crystal & space group & system & method & remark & result & experiment \\
\hline
InN (indium nitride) & #216 & (110)-oriented surface, thickness t = 3.5 Å & LDA & - & electron affinity 4.64 eV & InN (P63mc): electron affinity = 5.8 eV \\
ordered Ge$_{0.75}$Si$_{0.25}$ & #44 & neutral antisite Si on the Ge sublattice (next to 2 Ge and 2 Si), 32-atom cell, Ge-rich growth conditions & SCAN & doubtful: it includes the strain energy of another functional's geometry & formation energy -0.14 eV & - \\
cubic potassium antimonide & #225 & (110)-oriented surface, thickness t = 11.9 Å & PET-MAD-S 1.6 (machine-learned potential) & - & surface energy 0.27 J/m2 & - \\
Al$_2$GaAs$_3$ & #9 & - & PBEsol & - & calculated widest gap near the Fermi level 1.359 eV; calculated gap between filled and empty levels 1.359 eV & - \\
ordered In$_{0.5}$Ga$_{0.5}$S$_{0.5}$Se$_{0.5}$ & - & 2D form & LDA & doubtful & electron affinity 4.11 eV & - \\
LiMg3Ag4 & Im-3m & Mn substituting for Li, 1 in 4 & PBE & doubtful & substitution energy 1.11 eV & - \\
ordered HgS$_{0.5}$Se$_{0.5}$ & #156 & (11$\bar{2}$0)-oriented surface, thickness t = 6.5 Å & PBE+D4 & - & electron affinity 4.54 eV & - \\
Sc2GaAlO6 & R3 & - & PBEsol & - & formation energy -3.06 eV/atom & - \\